First-principles data

1. α-cristobalite SiO2(101) surface with 4.9 single silanol groups per nm², band of the antisymmetric C-H stretch of CH3 bonded to C (2 modes per cell) at the reacting site after the step O-H* + SiMe3(OEt) → O-SiMe2(OEt)* + CH4, supercell cross-section 1.6 nm²: rev-vdW-DF2 (remark: such values missed their lab check in r2SCAN+rVV10; the product may have lower forms) intensity-weighted harmonic frequency ΣI_iω_i/ΣI_i 3025 cm-1
2. bare (0001)-oriented Ru, band of the umbrella of CH3 bonded to N (mixed with the antisymmetric deformation of CH3 bonded to N; 7 modes per cell) at the reacting site after the step Ti(NMe2)4 → Ti(NMe2)3* + NMe2*, supercell cross-section 1.0 nm²: DFT (PBEsol) (remark: such values missed their lab check in r2SCAN+rVV10; the product may have lower forms) intensity-weighted harmonic frequency ΣI_iω_i/ΣI_i 1361 cm-1
3. bare (110)-oriented Mo, band of the bend of CH bonded to two C and three Mo (mixed with the bend of CH bonded to two C, Mo and Pt; the 2nd highest in wavenumber of 4 such; one mode per cell) at the reacting site after the step Pt(MeCp)Me3 → Pt(MeCp)Me2* + Me*, supercell cross-section 1.1 nm²: rev-vdW-DF2 (remark: such values missed their lab check in r2SCAN+rVV10; other bonds also changed, which the equation doesn't show; the product may have lower forms) harmonic frequency 1050 cm-1
4. monoclinic hafnium oxide, defect pair of a Ti dopant on a Hf site and interstitial O, charge +1, C1 symmetry, local vibrational mode: the only one, mainly a stretch of O-O: DFT (r2SCAN) (remark: its lab check passed, but had no case like this) harmonic vibrational frequency 957 cm-1, harmonic frequency ω with the defect oxygen atom labeled as ¹⁸O instead of ¹⁶O 933 cm-1, harmonic wavenumber after ¹⁶O → ¹⁸O isotope substitution at an O site 1.39 Å from the defect O atom 929 cm-1
5. bare Si(100), with buckled dimers (p(2×2)), band of the Hf-Cl stretch of Cl bonded to Hf (mixed with the motion of the slab's own bonds; the lower in wavenumber of 2 such; 2 modes per cell) at the reacting site before the step HfCl3* → HfCl2* + Cl* (earlier: HfCl4 dissociates at its bond to Cl), 1.2 nm² cell: DFT (PBEsol) (remark: less sure, as it couples to atoms that were held) intensity-weighted harmonic frequency ΣI_iω_i/ΣI_i 330 cm-1
6. amorphous InGaZnO4 with 6.9 OH per nm², band of the antisymmetric deformation of CH3 bonded to C (6 modes per cell) at the reacting site before the step O-H* + O-SiH2(NHtBu)* → (O)2SiH2* + tBuNH2 (earlier: SiH2(NHtBu)2 binds at O-H and loses NHtBu as tBuNH2), 1.2 nm² cell: r²SCAN+rVV10 (remark: such values missed their lab check in r2SCAN+rVV10; one small patch, and a learned potential made the glass) intensity-weighted harmonic frequency ΣI_iω_i/ΣI_i 1491 cm-1, harmonic frequency of the deuterated isotopologue (D replacing H) 1063 cm-1
7. 3C-SiC (F-43m), Al on Si's site next to interstitial H, 3C polytype, charge 0, Cs symmetry, local vibrational mode: the highest of 3, mainly a stretch of C-H: PBEsol at r²SCAN's lattice (remark: rough, as the stretch pulls hard on its neighbours) harmonic vibrational frequency 2617 cm-1
8. NH2/NH-terminated β-Si3N4(0001) (6.0 NH2 nm⁻², 6.0 NH nm⁻²), band of the antisymmetric N-H stretch of NH2 bonded to Hf and N (one mode per cell) at the reacting site after the step N-HfCl3* + N2H4 → N-HfCl2(NHNH2)* + HCl (earlier: HfCl4 binds at N-H and loses Cl as HCl), supercell cross-section 1.5 nm²: DFT (PBEsol) (remark: such values missed their lab check in r2SCAN+rVV10; the product may have lower forms) harmonic frequency 3401 cm-1
9. hydroxyl-covered (0001) face of alpha-Al2O3 with 15.3 bridged OH groups/nm², band of the O-H stretch of OH bonded to two Al (the higher in wavenumber of 2 such; 2 modes per cell) at the reacting site before the step O-H* + RuCp2 → O-Ru(C5H5)* + CpH, supercell cross-section 1.4 nm²: rev-vdW-DF2 (remark: such values missed their lab check in r2SCAN+rVV10) intensity-weighted harmonic frequency ΣI_iω_i/ΣI_i 3732 cm-1
10. H-terminated Ge(100)-(2×1) (one H per dimer atom), band of the rock of CH3 bonded to Si (the 3rd highest in wavenumber of 3 such; one mode per cell) at the reacting site after the step Ge-H* + SiMe3(NMe2) → Ge-SiMe3* + HNMe2, supercell cross-section 1.3 nm²: DFT (PBEsol) (remark: the product may have lower forms) harmonic frequency 648 cm-1
11. monoclinic ZrO2 (P21/c), Ga on Zr's site next to Si on Zr's site, charge -1, C1 symmetry, local vibrational mode: the highest of 3: PBEsol at r²SCAN's lattice (remark: its lab check passed, but had no case like this) harmonic vibrational frequency 860 cm-1
12. cubic Y2O3 (Ia-3), vacancy of O next to interstitial H, charge +1, C1 symmetry, local vibrational mode: the 3rd highest of 3: HSE06 at r²SCAN's lattice (remark: the H fills the vacancy) harmonic vibrational frequency 848 cm-1